Pb4As2O [I4mm]; GAM; energy of formation -0.07 eV/atom
Sr₅Ga₅Sn [P6̄m2]; PET-MAD-S 1.6 (machine-learned potential); bulk modulus 37 GPa
CrRu₂Rh₆ [C2/m]; HSEsol; calculated band gap 0.00 eV
Zr₄Ta₄TeSe₃ [I4mm]; rVV10; volume 21.8 Å³/atom